Simulation summary

| Crystal | Case | Functional | Remark | Result |
|---|---|---|---|---|
| hydroxylated monoclinic ZrO2(-111), with 4.5 bridging OH per nm² | reaction Hf(NEtMe)4 → Hf(NEtMe)3* + NEtMe* (with further changes of bonds; Hf(NEtMe)4 = tetrakis(ethylmethylamido)hafnium), 1.33 nm² cell, gas at 10 Pa | transition-state theory on rev-vdW-DF2//r2SCAN+rVV10 | this method missed its lab check on sticking probabilities; a higher saddle may lie on the way; an upper limit; no saddle was found | log10 of the reactive sticking probability at 250 °C 0.0 |
| amorphous SiO2 with 4.1 OH/nm² | reaction O-H* + Hf(NMe2)4 → O-Hf(NMe2)3* + HNMe2 (Hf(NMe2)4 = tetrakis(dimethylamido)hafnium) at a full inhibitor layer of tris(dimethylamino)(methyl)silane (bound by SiMe(NMe2)3 + H* → SiC5H15N2* + C2H7N; 1.4 per nm²), less one molecule per cell,, supercell area 1.45 nm², p_gas = 10 Pa | transition-state theory on rev-vdW-DF2//r2SCAN+rVV10 | not checked against measurements; an upper limit; one patch of a glass that a learned potential made; the slab has a lower form; with estimated vibrations | log10 of the reactive sticking probability at 250 °C 0.0 |
| amorphous HfO2 with 6.7 OH per nm² | reaction O-H* + Ru(EtCp)2 → O-Ru(EtCp)* + EtCpH (Ru(EtCp)2 = bis(ethylcyclopentadienyl)ruthenium) at a full inhibitor layer of 3-hexyne (bound by hexyne + H* → C6H11*; 2.5 per nm²), less one molecule per cell,, 1.19 nm² cell, gas at 10 Pa | transition-state theory on rev-vdW-DF2//r2SCAN+rVV10 | not checked against measurements; from a constrained structure, not a true saddle; one patch of a glass that a learned potential made; with estimated vibrations | log10 of the reactive sticking probability at 250 °C -21.3 |
| the gas-phase ligand exchange TiCpCl3 + Si2H6 → TiHCpCl2 + SiH3SiH2Cl | - | transition-state theory with Eckart tunneling on ωB97M-V//ωB97X-D3(BJ) | not checked against measurements | log10 of the fraction of collisions leading to reaction at 100 °C (high-pressure limit) -21.6; log10 of the fraction of collisions leading to reaction at 200 °C (high-pressure limit) -18.4; log10 of the fraction of collisions leading to reaction at 300 °C (high-pressure limit) -16.3; log10 of the fraction of collisions leading to reaction at 400 °C (high-pressure limit) -14.8 |
| W (110), bare | reaction HfCp(NMe2)3 → C11H22HfN3* + H* (by C-H scission; HfCp(NMe2)3 = (cyclopentadienyl)tris(dimethylamido)hafnium) at a full inhibitor layer of CF3COOH (bound by CF3COOH → C2OF3* + O* + ½ H2; 3.4 per nm²), supercell area 1.48 nm², p_gas = 10 Pa | transition-state theory on r2SCAN+rVV10 | not checked against measurements; with estimated vibrations | log10 of the reactive sticking probability at 250 °C 0.0 |
| Ru (0001), bare | reaction MoO2Cl2 → MoO2Cl* + Cl* at a full inhibitor layer of acetylacetone (enol) (bound by Hacac → C5H7O2* + ½ H2; 2.5 per nm²), less one molecule per cell,, supercell area 1.57 nm², p_gas = 10 Pa | transition-state theory on r2SCAN+rVV10 | not checked against measurements; an upper limit; with estimated vibrations | log10 of the reactive sticking probability at 400 °C 0.0 |
| bimolecular gas-phase abstraction step H + RuF5 → RuF4 + HF | - | transition-state theory with Eckart tunneling on ωB97M-V//ωB97X-D3(BJ) | not checked against measurements; overstated, as the saddle lies below the reactants | log10 of the fraction of collisions leading to reaction at 100 °C (high-pressure limit) 0.0; log10 of the fraction of collisions leading to reaction at 200 °C (high-pressure limit) -0.2; log10 of the fraction of collisions leading to reaction at 300 °C (high-pressure limit) -0.4; log10 of the fraction of collisions leading to reaction at 400 °C (high-pressure limit) -0.7 |
| bare TiN(100) | reaction [C4H9O3P]H* + Ru(EtCp)2 → [C4H9O3P]Ru(EtCp)* + EtCpH (Ru(EtCp)2 = bis(ethylcyclopentadienyl)ruthenium) at a full inhibitor layer of butylphosphonic acid (bound by BuPO3H2 → PC4H10O3* + ½ H2; 5.6 per nm²), 1.78 nm² cell, gas at 10 Pa | transition-state theory on r2SCAN+rVV10 | not checked against measurements; from a constrained structure, not a true saddle; with estimated vibrations | log10 of the reactive sticking probability at 250 °C -89.1 |
| gas-phase reaction C6H5NH2 + SiF(OSiH3)3 → HF + Si(OSiH3)3(NHC6H5) | second reactant: a molecular model of a fluoride; surface modeled: silica | transition-state theory with Eckart tunneling on ωB97M-V//ωB97X-D3(BJ) | not checked against measurements | log10 of the fraction of collisions leading to reaction at 100 °C (high-pressure limit) -20.6; log10 of the fraction of collisions leading to reaction at 200 °C (high-pressure limit) -18.0; log10 of the fraction of collisions leading to reaction at 300 °C (high-pressure limit) -16.2; log10 of the fraction of collisions leading to reaction at 400 °C (high-pressure limit) -14.9 |
| gas-phase silylation SiHCl3 + SiHCl3 → Si2Cl6 + H2 | - | transition-state theory with Eckart tunneling on ωB97M-V//ωB97X-D3(BJ) | not checked against measurements | log10 of the fraction of collisions leading to reaction at 100 °C (high-pressure limit) -46.3; log10 of the fraction of collisions leading to reaction at 200 °C (high-pressure limit) -37.8; log10 of the fraction of collisions leading to reaction at 300 °C (high-pressure limit) -32.1; log10 of the fraction of collisions leading to reaction at 400 °C (high-pressure limit) -28.1 |
| gas-phase reaction Hf(CH3O)3Cp + cyclo[OSiH2OSiH2OSiH2] → Hf(OSiH2OSiH2OSiH2(cyclo[CHCHCHCHCH]))(CH3O)3 | second reactant: a molecular model of a siloxane ring of three Si; surface modeled: silica | transition-state theory with Eckart tunneling on ωB97M-V//ωB97X-D3(BJ) | not checked against measurements | log10 of the fraction of collisions leading to reaction at 100 °C (high-pressure limit) -24.6; log10 of the fraction of collisions leading to reaction at 200 °C (high-pressure limit) -20.8; log10 of the fraction of collisions leading to reaction at 300 °C (high-pressure limit) -18.3; log10 of the fraction of collisions leading to reaction at 400 °C (high-pressure limit) -16.5 |
| the gas-phase reaction SiCl(CH3)3 + Si(OH)2(OSiH3)2 → Si(CH3)3(OSi(OH)(OSiH3)2) + HCl | second reactant: a molecular model of a geminal silanol; surface modeled: silica | transition-state theory with Eckart tunneling on ωB97M-V//ωB97X-D3(BJ) | not checked against measurements | log10 of the fraction of collisions leading to reaction at 100 °C (high-pressure limit) -21.1; log10 of the fraction of collisions leading to reaction at 200 °C (high-pressure limit) -18.2; log10 of the fraction of collisions leading to reaction at 300 °C (high-pressure limit) -16.4; log10 of the fraction of collisions leading to reaction at 400 °C (high-pressure limit) -15.1 |
| protonolysis reaction Al(CH3)2Cl(g) + HI(g) → Al(CH3)2I(g) + HCl(g) | - | transition-state theory with Eckart tunneling on ωB97M-V//ωB97X-D3(BJ) | this method missed its lab check on rates | log10 of the fraction of collisions leading to reaction at 100 °C (high-pressure limit) -5.1; log10 of the fraction of collisions leading to reaction at 200 °C (high-pressure limit) -4.8; log10 of the fraction of collisions leading to reaction at 300 °C (high-pressure limit) -4.6; log10 of the fraction of collisions leading to reaction at 400 °C (high-pressure limit) -4.5 |
| exchange reaction SiBr4(g) + Zn(C2H5)2(g) → SiBr3CH2CH3(g) + Zn(C2H5)Br(g) | - | transition-state theory with Eckart tunneling on ωB97M-V//ωB97X-D3(BJ) | not checked against measurements | log10 of the fraction of collisions leading to reaction at 100 °C (high-pressure limit) -18.0; log10 of the fraction of collisions leading to reaction at 200 °C (high-pressure limit) -15.5; log10 of the fraction of collisions leading to reaction at 300 °C (high-pressure limit) -13.8; log10 of the fraction of collisions leading to reaction at 400 °C (high-pressure limit) -12.6 |
| protonolysis reaction NbCl5(g) + HI(g) → NbCl4I(g) + HCl(g) | - | transition-state theory with Eckart tunneling on ωB97M-V//ωB97X-D3(BJ) | this method missed its lab check on rates | log10 of the fraction of collisions leading to reaction at 100 °C (high-pressure limit) -8.5; log10 of the fraction of collisions leading to reaction at 200 °C (high-pressure limit) -7.5; log10 of the fraction of collisions leading to reaction at 300 °C (high-pressure limit) -6.8; log10 of the fraction of collisions leading to reaction at 400 °C (high-pressure limit) -6.3 |
| gas-phase oxidative addition of SiH4 to CoCl2 to form CoH(SiH3)Cl2 | - | transition-state theory with Eckart tunneling on ωB97M-V//ωB97X-D3(BJ) | this method missed its lab check on rates; a lower saddle may exist; part of the path wasn't followed, so the barrier may be higher; needs a change of spin, so may be far slower; may be far slower at low pressure; a path in another spin may be far faster | log10 of the reaction probability per collision (100 °C, sextet path, high-pressure limit) -60.2; log10 of the reaction probability per collision (200 °C, sextet path, high-pressure limit) -48.0; log10 of the reaction probability per collision (300 °C, sextet path, high-pressure limit) -39.9; log10 of the reaction probability per collision (400 °C, sextet path, high-pressure limit) -34.2 |
| exchange reaction ZrCl4(g) + SiH2I2(g) → ZrCl3I(g) + SiH2ClI(g) | - | transition-state theory with Eckart tunneling on ωB97M-V//ωB97X-D3(BJ) | not checked against measurements | log10 of the fraction of collisions leading to reaction at 100 °C (high-pressure limit) -16.6; log10 of the fraction of collisions leading to reaction at 200 °C (high-pressure limit) -14.2; log10 of the fraction of collisions leading to reaction at 300 °C (high-pressure limit) -12.7; log10 of the fraction of collisions leading to reaction at 400 °C (high-pressure limit) -11.5 |
| amorphous Ta2O5 with 4.7 OH/nm² | reaction O-H* + HfCl4 → O-HfCl3* + HCl at a full inhibitor layer of bis(dimethylamino)dimethylsilane (bound by SiMe2(NMe2)2 + H* → SiC4H12N* + C2H7N; 3.1 per nm²), less one molecule per cell,, supercell area 1.27 nm², p_gas = 10 Pa | transition-state theory on HSE06-D3(BJ)//r2SCAN+rVV10 | not checked against measurements; one patch of a glass that a learned potential made; other bonds change too; the slab has a lower form; with estimated vibrations | log10 of the reactive sticking probability at 250 °C -1.3 |
| gas-phase reaction HfCp2Cl2 + cyclo[CH2SiH2CH2SiH2] → Hf(CH2SiH2CH2SiH2Cl)Cp2Cl | second reactant: a molecular model of a carbosilane ring of two Si; surface modeled: a low-k organosilicate | transition-state theory with Eckart tunneling on ωB97M-V//ωB97X-D3(BJ) | not checked against measurements; another of the model's groups binds in the highest saddle, which may lie too low | log10 of the fraction of collisions leading to reaction at 100 °C (high-pressure limit) -29.1; log10 of the fraction of collisions leading to reaction at 200 °C (high-pressure limit) -24.3; log10 of the fraction of collisions leading to reaction at 300 °C (high-pressure limit) -21.2; log10 of the fraction of collisions leading to reaction at 400 °C (high-pressure limit) -19.1 |
| bare C54-TiSi2(001) | reaction MoO2Cl2 → MoO2Cl* + Cl* at a full inhibitor layer of pyridine (bound by pyridine → C5H4N* + H*; 3.8 per nm²), less one molecule per cell,, 1.57 nm² cell, gas at 10 Pa | transition-state theory on r2SCAN+rVV10 | not checked against measurements; from a constrained structure, not a true saddle; the slab has a lower form; with estimated vibrations | log10 of the reactive sticking probability at 400 °C 0.0 |
| hydroxylated hexagonal La2O3(0001), with 10.0 OH per nm² | reaction OH* + BuSH → SBu* + H2O (BuSH = butanethiol), 1.20 nm² cell, gas at 10 Pa | transition-state theory on HSE06-D3(BJ)//r2SCAN+rVV10 | r2SCAN+rVV10 missed its lab check on sticking probabilities; an upper limit; no saddle was found; the slab has a lower form; the surface has many forms, and lower ones may exist | log10 of the reactive sticking probability at 250 °C 0.0 |
| vapor-phase reaction of allyl(cyclopentadienyl)nickel with Si2H6 yielding cyclopentadienylnickel hydride and CH2CHCH2SiH2SiH3 | - | transition-state theory with Eckart tunneling on ωB97M-V//ωB97X-D3(BJ) | not checked against measurements; part of the path wasn't followed, so the barrier may be higher; needs a change of spin, so may be far slower | log10 of the fraction of collisions leading to reaction at 100 °C (singlet path, high-pressure limit) -17.9; log10 of the fraction of collisions leading to reaction at 200 °C (singlet path, high-pressure limit) -15.1; log10 of the fraction of collisions leading to reaction at 300 °C (singlet path, high-pressure limit) -13.4; log10 of the fraction of collisions leading to reaction at 400 °C (singlet path, high-pressure limit) -12.1 |
| amorphous Si3N4 with 4.3 NH2 and 4.3 NH per nm² | reaction [C5H7O2]* + Ru(PhEt)(Et-chd) → [C5H7O2]Ru(PhEt)* + Et-chd (Ru(PhEt)(Et-chd) = (1-ethyl-1,4-cyclohexadiene)(ethylbenzene)ruthenium) at a full inhibitor layer of acetylacetone (enol) (bound by Hacac + NH2* → C5H7O2* + NH3; 3.4 per nm²), less one molecule per cell,, 1.16 nm² cell, gas at 10 Pa | transition-state theory on HSE06-D3(BJ)//r2SCAN+rVV10 | not checked against measurements; its edge-sharing tetrahedra may be unusually reactive; no saddle was found; one patch of a glass that a learned potential made; the products lie above the transition state; the slab has a lower form; with estimated vibrations | log10 of the reactive sticking probability at 250 °C -21.4 |
| gas-phase abstraction Cu(iPr-amd) + CH3 → Cu(CH3CH(CH3)NC(CH2)NCH(CH3)CH3) + CH4 | iPr-amd: N,N'-diisopropylacetamidinate | transition-state theory with Eckart tunneling on ωB97M-V//ωB97X-D3(BJ) | not checked against measurements | log10 of the fraction of collisions leading to reaction at 100 °C (high-pressure limit) -9.4; log10 of the fraction of collisions leading to reaction at 200 °C (high-pressure limit) -8.6; log10 of the fraction of collisions leading to reaction at 300 °C (high-pressure limit) -8.0; log10 of the fraction of collisions leading to reaction at 400 °C (high-pressure limit) -7.5 |
| bare Mo(110) | reaction MoCl5 → MoCl4* + Cl* at a full inhibitor layer of 1,2,4-triazole (bound by triazole → C2H3N3*; 2.6 per nm²), 1.54 nm² cell, gas at 10 Pa | transition-state theory on r2SCAN+rVV10 | not checked against measurements; an upper limit; with estimated vibrations | log10 of the reactive sticking probability at 400 °C 0.0 |
| protonolysis reaction SiH(CH3)3(g) + CH3OH(g) → SiH(CH3)2(OCH3)(g) + CH4(g) | - | transition-state theory with Eckart tunneling on ωB97M-V//ωB97X-D3(BJ) | this method missed its lab check on rates | log10 of the fraction of collisions leading to reaction at 100 °C (high-pressure limit) -28.8; log10 of the fraction of collisions leading to reaction at 200 °C (high-pressure limit) -23.8; log10 of the fraction of collisions leading to reaction at 300 °C (high-pressure limit) -20.5; log10 of the fraction of collisions leading to reaction at 400 °C (high-pressure limit) -18.2 |
| the gas-phase reaction Al(CH3)3 + cyclo[CH2SiH2CH2SiH2] → Al(CH2SiH2CH2SiH2CH3)(CH3)2 | second reactant: a molecular model of a carbosilane ring of two Si; surface modeled: a low-k organosilicate | transition-state theory with Eckart tunneling on ωB97M-V//ωB97X-D3(BJ) | not checked against measurements | log10 of the fraction of collisions leading to reaction at 100 °C (high-pressure limit) -19.1; log10 of the fraction of collisions leading to reaction at 200 °C (high-pressure limit) -16.3; log10 of the fraction of collisions leading to reaction at 300 °C (high-pressure limit) -14.5; log10 of the fraction of collisions leading to reaction at 400 °C (high-pressure limit) -13.1 |
| the gas-phase protolysis TiI4 + N2H4 → Ti(NH2NH)I3 + HI | - | transition-state theory with Eckart tunneling on ωB97M-V//ωB97X-D3(BJ) | this method missed its lab check on rates; overstated, as the saddle lies below the reactants | log10 of the fraction of collisions leading to reaction at 100 °C (high-pressure limit) -2.5; log10 of the fraction of collisions leading to reaction at 200 °C (high-pressure limit) -3.1; log10 of the fraction of collisions leading to reaction at 300 °C (high-pressure limit) -3.4; log10 of the fraction of collisions leading to reaction at 400 °C (high-pressure limit) -3.7 |
| gas-phase reaction Si(CH3)3(NHSi(CH3)3) + SiH3OH → Si(CH3)3(OSiH3) + Si(CH3)3(NH2) | second reactant: a molecular model of a lone silanol, in its smallest model; surface modeled: silica | transition-state theory with Eckart tunneling on ωB97M-V//ωB97X-D3(BJ) | not checked against measurements | log10 of the fraction of collisions leading to reaction at 100 °C (high-pressure limit) -17.0; log10 of the fraction of collisions leading to reaction at 200 °C (high-pressure limit) -14.8; log10 of the fraction of collisions leading to reaction at 300 °C (high-pressure limit) -13.3; log10 of the fraction of collisions leading to reaction at 400 °C (high-pressure limit) -12.3 |
| the gas-phase oxidative addition Ru(C2H5)Cp(CO) + HI → RuH(C2H5)CpI(CO) | - | transition-state theory with Eckart tunneling on ωB97M-V//ωB97X-D3(BJ) | this method missed its lab check on rates; may be far slower at low pressure | log10 of the fraction of collisions leading to reaction at 100 °C (high-pressure limit) -6.3; log10 of the fraction of collisions leading to reaction at 200 °C (high-pressure limit) -5.7; log10 of the fraction of collisions leading to reaction at 300 °C (high-pressure limit) -5.3; log10 of the fraction of collisions leading to reaction at 400 °C (high-pressure limit) -5.0 |
| gas-phase oxidative addition of HI to CuCl to form CuHClI | - | transition-state theory with Eckart tunneling on ωB97M-V//ωB97X-D3(BJ) | this method missed its lab check on rates; needs a change of spin, so may be far slower; may be far slower at low pressure; a path in another spin may be far faster | log10 reaction probability per collision (100 °C, triplet channel, high-pressure limit) -34.8; log10 reaction probability per collision (200 °C, triplet channel, high-pressure limit) -27.8; log10 reaction probability per collision (300 °C, triplet channel, high-pressure limit) -23.2; log10 reaction probability per collision (400 °C, triplet channel, high-pressure limit) -20.0 |
| the gas-phase protolysis Rh(CH2CHCH2)(CO)2 + HCOOH → Rh(HCOO)(CO)2 + CH3CHCH2 | - | transition-state theory with Eckart tunneling on ωB97M-V//ωB97X-D3(BJ) | this method missed its lab check on rates; part of the path wasn't followed, so the barrier may be higher | log10 of the fraction of collisions leading to reaction at 100 °C (high-pressure limit) -14.9; log10 of the fraction of collisions leading to reaction at 200 °C (high-pressure limit) -13.1; log10 of the fraction of collisions leading to reaction at 300 °C (high-pressure limit) -11.8; log10 of the fraction of collisions leading to reaction at 400 °C (high-pressure limit) -10.9 |